First-principles data

Be<sub>2</sub>HfN<sub>2</sub> (space group P6<sub>3</sub>/mmc) was studied in DFT (r2SCAN), where its crystal density equals 8.83 g cm⁻³, its ΔE vs. competing phases equals 177 meV atom⁻¹ and its energy of cohesion equals 5.92 eV per atom.